## HfPt$_2$Ga$_2$ (Pmmn)
r2SCAN meta-GGA results
ρλ figure of merit along the worst transport axis: 36.1 ×10⁻¹⁶ Ω m²

## Tl2Ni3F8 (C2/m)
r²SCAN+U results
net magnetic moment μ: 0.46 μB/atom